Simulation summary

Formula  Symmetry  Method  Total (electronic + ionic) dielectric constant
CaTlSeBr  R3m  DFT (LDA)  11